First-principles data

Formula; Symmetry; Functional; Remark; Result
W3Mo; Pm-3n; HSE06 hybrid DFT; doubtful: it includes the strain energy of another functional's geometry; formation energy per atom 0.15 eV per atom
InHHfF6; P1; DFT (PBEsol); -; electron band mass 0.78 mₑ